DFT-PBEsol predicts that Ti2N2O (Cmc21) (remark: doubtful) has an orientationally averaged effective hole mass (harmonic average) of 2.017 m0.
DFT-PBE predicts that ZrV6Ge4Si2 (P6/mmm) has a volume of 15 Å^3/atom.
DFT-PBEsol predicts that a sheet of SiS2 (on the lattice of GeS2) has an orientationally averaged effective hole mass (harmonic average) of 0.709 m0.
optB86b-vdW gives a two-dimensional crystal of HfZrS2Se2 (biaxially strained in plane by -2%) an ionisation energy of 5.8 eV.